Computed values

- clean Si0.5Ge0.5(001)-2×1, band of the Si-Si stretch of SiH2 bonded to C and Si (mixed with the motion of the slab's own bonds; one mode per cell) at the reacting site after the step SiH3CH3(g) → SiH2CH3* + H* (at the two atoms of one dimer (bare Si and bare Si)), 2.5 nm² cell: rev-vdW-DF2 (remark: the product may have lower forms) harmonic vibrational wavenumber ν̃ 448 cm-1
- (101)-oriented α-cristobalite SiO2 with 4.9 × 10¹⁴ surface F atoms/cm², Cl atom (bonded to Ta; Cl-Ta 2.32 Å; one of 4 alike) of intact adsorbed TaCl5, areal coverage of 0.61 per square nanometer: r²SCAN+rVV10 height above the topmost non-hydrogen atom of the adsorbate-free surface 1.4 Å
- amorphous oxide of Ga and Zn in the atomic ratio 1:2, Ga atom (bonded to 4 O; 3.14 Å from the defect) at an O vacancy (charge +2; the missing O was bonded to 4 Zn; nearest metals Zn at 2.2 Å, Zn at 2.6 Å, Zn at 2.8 Å, Ga at 3.1 Å and Zn at 3.3 Å): HSE06 on r²SCAN geometries (remark: such values missed their lab check; a learned potential made the glass; includes a lasting rearrangement of the glass) ⁷¹Ga QCC (C_Q) 18.7 MHz
- short-circuited ZrB2(0001)/Hf0.5Zr0.5O2(001)/ZrB2(0001) capacitor with a polar Pca2_1 film and B-terminated electrodes, 8 cation layers thick, ordered alloy, AlB2-type ZrB2 strained to match the film, abrupt interfaces, single domain, polarization relative to cubic fluorite: PBEsol on r²SCAN+rVV10 geometries (remark: not checked against measurements) out-of-plane electric field Ez inside the film (negative if antiparallel to P) 4.3 MV/cm
- ceria (CeO2), gold substituting for cerium, each chemical potential set to the energy per atom of the pure element: HSE06 (remark: a lower state may be missing; a hybrid suits this metal reservoir poorly; not checked against measurements) ΔEf(q = -3) with the Fermi energy at the VBM 21.09 eV
- reaction AlCpI2* → AlCpI* + I* on Al/Cu-terminated η2-CuAl(001) (axes b < c < a): harmonic transition-state theory on r²SCAN+rVV10//rev-vdW-DF2 (remark: the same calculation in rev-vdW-DF2 missed its lab check on barriers; an adsorbate's ring lies on the surface, and has nearly left its metal; the barrier may be too low, as DFT didn't follow the whole path) lg(k_fwd/s⁻¹) at 200 °C 10.3, lg(k_fwd/s⁻¹) at 300 °C 11.1, lg(k_fwd/s⁻¹) at 400 °C 11.6
- carbon on the nitrogen site near the interface of Si3N4 on polar-face GaN, 3.9 Å deep in GaN, interface 1, Ga-face (0001) GaN/Si3N4: HISS (remark: one site in one model; the same calculation in HSE06 missed its lab check) 0/-1 CTL relative to the GaN VBM 1.26 eV
- HfB2 [#191], iridium substituting for boron, chemical-potential range limited by precipitation of the pure elements or by vacancies forming spontaneously, without other compounds as competing phases: optB86b-vdW on r²SCAN geometries (remark: not checked against measurements; may not be converged with the cell's size) dissolution energy of Ir from bulk Ir (Hf-rich) 3.32 eV, dissolution energy of Ir from bulk Ir (B-rich) 4.89 eV
- aniline adsorbed on bare anatase TiO2(001), coverage 0.78 × 10¹⁴ cm⁻², molecular state: r²SCAN+rVV10 (remark: the real surface's reconstruction is left out; the surface is metastable, as it has a lower form; a bond of the surface opens) shortest adsorbate–surface N–Ti distance 2.17 Å, shortest hydrogen bond donated by the adsorbate's N-H group, H···O distance 1.60 Å, largest N-H bond length change upon adsorption 0.054 Å, largest C-N bond length change upon adsorption 0.041 Å
- beta-Ga2O3 [C2/m], Li on Ga's site next to a vacancy of O, on the Ga site with 4 O neighbours at a mean 1.84 Å and the O site with 3 Ga neighbours at a mean 1.91 Å, net spin 1 μB at charge +1 and 0 μB at charge 0: HISS + one-dimensional multiphonon theory with HSE06 coupling (remark: the host also self-traps holes; from an extrapolated curve; such values missed their lab check badly, and real capture can be far faster) direct NMP hole capture cross section, 300 K, charge state 0 8.6e-15 cm²
- a-InGaZnO4 (6.9 OH/nm²), band of the rock of CH3 bonded to C (mixed with the rock of CH2 bonded to C and O; the highest in wavenumber of 3 such; 3 modes per cell) at the reacting site after the step O-H* + Si(OEt)4 → O-Si(OEt)3* + EtOH, cell area 1.2 nm²: rev-vdW-DF2 (remark: not checked against measurements; one small patch, and a learned potential made the glass; the product may have lower forms) IIR per cell (E ⊥ surface) 6.0 km/mol
- OsSi [Pm-3m], free-standing 1.03 nm thick (100) film, 7 atomic layers, both faces Si-terminated, 300 K, current along [011]: PBEsol on rescaled r²SCAN geometries (remark: not checked against measurements; functionals differ widely on its moments) width-normalised Sharvin conductance GSh/W 11.7 G₀/nm, ballistic conductance normalised to cross-sectional area 0.882 ×10¹⁵ S/m², ratio of ballistic conductance per cross-sectional area to that of the bulk 1.88, fraction of bulk conductivity at the same constant scattering time 0.830
- free-standing SLG, one impact of a neutral 5 eV H atom, normal incidence, impact parameters 1.10 Å and 1.11 Å to two topmost C atoms, T = 0 K, at maximum force on the projectile: r²SCAN+rVV10 on r²SCAN geometries (remark: not checked against measurements; one trajectory, not a mean) potential energy relative to the slab at rest and the projectile at infinity 3.38 eV
- reaction Ru(C2H5)Cp(CO)2* → Ru(C2H5)(CO)2* + (Cp)* on Ru(10-15) precovered with 1.8 (Cp) per nm², surface cell area 1.69 nm²: RPBE//rev-vdW-DF2 (remark: the barrier may be far too high, as the path may not begin at the reactant's lowest pose; DFT didn't follow the whole path) activation energy (Ea) relative to the adsorbed reactant state 2.07 eV, transition-state energy referenced to the vapor-phase reactant 1.53 eV
- h-BN [P63/mmc], N on B's site next to O on N's site, at the measured lattice, charge +1, atom: B with 1 O at 1.38 Å and 2 N at 1.43 to 1.46 Å, 1.4 Å from the defect: PBEsol ΔSCF on r²SCAN geometries (remark: such values missed their lab check, which had only other elements) ΔEB(B 1s) relative to the perfect crystal 1.58 eV
- gaseous La(iPr-fmd)3, name: tris(N,N'-diisopropylformamidinato)lanthanum: ωB97M-V//ωB97X-D3(BJ) E(cation//cation) − E(cation//neutral) -0.43 eV
- amorphous oxide of Ga and Zn in the atomic ratio 1:1, H atom (of a hydroxyl; nearest O at 0.992 and 1.64 Å; its O has Zn at 1.99 Å (which has 4 O), Zn at 2.01 Å (4 O), Zn at 2.18 Å (3 O)) at interstitial H (charge -1; as a hydroxyl; nearest metals Zn at 2.3 Å, Zn at 2.5 Å, Zn at 2.6 Å, Zn at 2.6 Å and Ga at 2.8 Å): LAK on r²SCAN geometries (remark: such values missed their lab check, which had only other elements; a learned potential made the glass; metals trap two of the electrons) nuclear quadrupole coupling constant C_Q of ²H 0.207 MHz, asymmetry parameter η of the electric field gradient tensor 0.07
- rutile SnO2, yttrium substituting for tin, charge +1, spin 1, about C2v symmetry, nucleus: Sn with 6 O at 2.06 to 2.07 Å, 3.7 Å from the atom with the most spin, mean of 2 alike: HSE06 (remark: the isotropic part lacks core polarization) tin-119 hyperfine tensor eigenvalue with the smallest absolute value 5.69 MHz, principal ¹¹⁹Sn hyperfine coupling constant of intermediate magnitude 6.32 MHz, largest-magnitude principal value of the ¹¹⁹Sn hyperfine tensor 6.49 MHz
- adsorbate-free Rh(111), band of the C-H stretch of CH3 bonded to two Rh (the lower in wavenumber of 2 such; one mode per cell) at the reacting site after the step AlMe3 → AlMe2* + Me*, cell area 1.0 nm²: PBEsol (remark: such values missed their lab check in r2SCAN+rVV10; the product may have lower forms) harmonic vibrational wavenumber ν̃ 2093 cm-1
- ordered Mg0.5Zn0.5Se [#115], gold substituting for magnesium, atomically ordered alloy: DD-RSH-CAM (remark: a lower state may be missing; a further charge may be stable; this method missed its lab check) most positive stable charge state 1 e, lowest charge state that is stable -1 e
- InP, interstitial hafnium diffusion, path: the lowest for long-range travel, charge +2: r2SCAN migration energy 1.32 eV
- MoO2Br2 adsorbed on Mo(321) precovered with 5.4 Al per nm², 1.11 nm² cell: rev-vdW-DF2 (remark: this method missed its lab check on clean surfaces; it may split as it lands) adsorption energy ΔE_ads (exothermic negative) -5.46 eV
- orthorhombic antipolar polymorph of ZrO2 with Pbca symmetry, +1% biaxial strain relative to the polar phase's (101) plane, lowest-energy orientation for this phase: r²SCAN+rVV10 (remark: not checked against measurements) shortest edge length of the pseudo-cubic unit cell 5.054 Å, intermediate pseudocubic lattice parameter 5.111 Å, longest pseudocubic axis 5.282 Å
- MgO, carbon substituting for oxygen, net spin moment: 2 μB for charge 0, 1 μB for charge -1: r²SCAN + one-dimensional multiphonon theory with HSE06 coupling (remark: from an extrapolated curve; other routes probably dominate; such values missed their lab check badly, and real capture can be far faster) σn(T = 300 K) for direct multiphonon capture of an electron at a defect of charge 0 1.8e-24 cm², direct NMP hole capture cross section, 300 K, charge state -1 2e-20 cm²